Calculated properties

At the DFT-r2SCAN level, the (20-21) surface of Hf3ZrN4 [P-6m2] shows a surface energy of 2.24 J m-2.
According to DFT-HSE06, SnP2Se6 [R3] has a volume of 29.6 Å³ per atom.